Computed values

Crystal, Space group, Method, Volume per atom [A^3/atom]
LaLuO3, P3m1, PW91, 14.9